Calculated properties

At the PET-MAD-S 1.6+D3(BJ) (machine-learned potential) level, a 2D sheet of SnSSe shows a mean 2D Young's modulus of 62.76 N/m.
According to rSCAN, WGe (space group P-6m2, no. 187) has a heat of formation of 0.24 eV/atom.